First-principles data

crystal	theory	remark	thermochemical threshold energy at 0 K [eV]
gas-phase DEA pathway of GeH(NH2) with GeH⁻ as the ionic fragment and NH2 as the neutral fragment	CCSD(T)//ωB97X-D3(BJ)	not checked against measurements	2.61
electron-impact fragmentation of AsI2 gas into the cation AsI⁺ and the atomic anion I⁻	CCSD(T)//ωB97X-D3(BJ)	not checked against measurements	7.30